Computed values

PET-OMat-S (machine-learned potential) run on caesium hexachlorotantalate (F-43m) finished: formation energy per atom = -1.80 eV per atom; vs lab value: CsTaCl6 (phase not stated): formation enthalpy -1410 kJ/mol (single crystal, 298 K)
LDA run on Ba3Bi2 (R-3c) (remark: doubtful: it includes the strain energy of another functional's geometry) finished: formation energy per atom = -0.86 eV per atom
LAK run on Mo3Ir2NiSi3 (P3m1) (remark: doubtful: it includes the strain energy of another functional's geometry) finished: formation energy per atom = 0.00 eV per atom
LDA run on Al3NiRu (P3m1) finished: formation energy per atom = -0.53 eV per atom
PBEsol run on Sc2AsSb (R-3m) finished: formation energy per atom = -1.18 eV per atom
TM run on ZrTiSi (I4/mmm) finished: formation energy per atom = -0.87 eV per atom
PBEsol run on MgZn3Te4 (P-43m) finished: formation energy per atom = -0.49 eV per atom
PBEsol run on Y3In4Al2 (C2/m) finished: formation energy per atom = -0.51 eV per atom
HSE06 run on RuPdGe2Si2 (R-3m) (remark: doubtful: it includes the strain energy of another functional's geometry) finished: formation energy per atom = -0.20 eV per atom
rMS-RPBEl run on CdGa4Se7 (C2/c) (remark: doubtful: it includes the strain energy of another functional's geometry) finished: formation energy per atom = -0.46 eV per atom
PBEsol run on SrCa5Se6 (C2/m) finished: formation energy per atom = -2.04 eV per atom
PBEsol run on TaGaO2 (R-3m) finished: formation energy per atom = -1.76 eV per atom
LDA run on La4ScSbSe2 (P2/m) (remark: doubtful: it includes the strain energy of another functional's geometry) finished: formation energy per atom = -1.09 eV per atom
PBEsol run on CoNi3In2 (Cm) finished: formation energy per atom = 0.06 eV per atom
RPA@r2SCAN run on B2PSb (Pmc21) finished: formation energy per atom = -0.03 eV per atom
TPSS run on Zr3Rh2PdAl3 (P-62m) (remark: doubtful: it includes the strain energy of another functional's geometry) finished: formation energy per atom = -0.82 eV per atom